We ran r2SCAN + spin-orbit coupling on PdPt3Cu2 (P-3m1) and found that its magnetic anisotropy constant K is -0.61 MJ/m³, its magnetocrystalline anisotropy (MCA) is -0.32 meV per magnetic atom and its net spin magnetization is 0.08 T.

When tetragonal SnVY (P4/nmm) is calculated with DFT (r2SCAN), the nearest-neighbour V–Sn distance is 2.84 Å and the nearest-neighbour Y–Sn distance is 3.09 Å.

When orthorhombic Ga₈Rh₃Tm₃ (Immm) is calculated with DFT (r2SCAN), the mean imaginary dielectric constant ε₂ due to interband transitions at wavelengths of 800 to 2500 nm is 35.

We ran r2SCAN+rVV10 on triclinic C₁₅H₁₅N₅O₃Zn (P-1) and found that its hole mass along an axis tilted 11° from [01−1] is 14 m0 and its hole effective mass m_h* at 16° from the (100) normal is 26 m0.

When tetragonal Au₃Ba₂MgZn₄ (P-4m2) is calculated with DFT (r2SCAN), the small-sphere absorption in water over the 400–700 nm range is 24 μm²/μm³ and the small-sphere absorption in water over the 700–1350 nm range is 4.9 μm²/μm³.

We ran DFT (r2SCAN) on orthorhombic Au₈CuMg₂ (Immm) and found that its copper 3d density of states at the Fermi energy per eV per copper atom is 0.13 and its gold 5d density of states at the Fermi energy per eV per gold atom is 0.063.

When tetragonal CaRh₃Ta₂ (P4/mmm) is calculated with DFT (r2SCAN), the average atomic basin volume of calcium from Bader analysis is 13.9 Å^3, the average atomic basin volume of tantalum from Bader analysis is 13.4 Å^3 and the average atomic basin volume of rhodium from Bader analysis is 21.9 Å^3.

We ran DFT (r2SCAN) on monoclinic Ga₂Pd₄Y₃ (C2/m) and found that its average QTAIM charge of Y is 1.73 e, its average QTAIM charge of Pd is -1.24 e and its average QTAIM charge of Ga is -0.12 e.